K2CdSi [Cmcm] | DFT-r2SCAN | Debye characteristic temperature from elastic data: 199.2 K